Computed values

ordered CdS₀.₂₅Se₀.₅Te₀.₂₅ in Pmm2, #25, at 2 GPa by DFT (LDA) -> calculated lowest direct bandgap 0.494 eV
CH₄N₂Te in Pnma, #62 by rVV10 -> calculated lowest direct bandgap 2.428 eV
YSc₂In₂N₅ in I4/mmm, #139 by DFT-r2SCAN -> ΔHf -1.22 eV/atom
Cd2Zn2SeTe3 in Fmm2, C2 order by DFT-r2SCAN -> relative energy E_rel (reference: Fmm2 ordering) -0.028 meV atom⁻¹
Sc3TiPd4 in I4/mmm, +1% biaxial strain in the (001) plane by DFT-r2SCAN -> atomic volume 17.6 Å3/atom
PbSn₅Se₆ in C2/m, #12 by r2SCAN+rVV10 (remark: doubtful: it includes the strain energy of another functional's geometry) -> ΔHf -0.48 eV/atom
C₄H₆ in C2/m, #12, -0.75% biaxial strain in the (001) plane by DFT (LDA) -> atomic volume 7.6 Å3/atom
VSTe in R-3m by r2SCAN+rVV10 -> density of states N(E) averaged over approximately EF ± 0.2 eV 0.581 states/eV per atom, spin polarization ratio near the Fermi energy 74.84 %, largest local magnetic moment (spin contribution) 1.466 μ_B
HfTe₃Se in Ama2, #40 by SevenNet-l3i5 (machine-learned potential) -> bulk modulus 19 GPa
Cs2NbO3F in I4mm, on the lattice of Rb2NbO3F by vdW-DF2 -> calculated band-gap energy 1.64 eV
LaAlHfO5 in C2/c by DFT-r2SCAN -> ΔHf -3.60 eV/atom
KTlRuF₆ in F4̄3m, #216 by DFT (LDA) -> net magnetic moment μ 0.22 μ_B/atom